DFT results

Calculations on AlTaN2O (C2/m) with DFT (PBEsol) (remark: without LO-TO splitting) yield a highest phonon wavenumber at q = 0 (without LO–TO splitting) of 879 cm-1. With PET-MAD-S 1.6 (machine-learned potential), we obtain for ordered GaP0.5Sb0.5 (R3m) (remark: without LO-TO splitting) a highest phonon wavenumber at q = 0 (without LO–TO splitting) of 344 cm-1. Calculations on Cs2SbNbO6 (P4/mmm) with DFT (PBEsol) (remark: without LO-TO splitting) yield a highest phonon wavenumber at q = 0 (without LO–TO splitting) of 605 cm-1. With PET-OMat-S (machine-learned potential), we obtain for In2Y3Al3N8 (Pm) (remark: without LO-TO splitting) a highest phonon wavenumber at q = 0 (without LO–TO splitting) of 689 cm-1.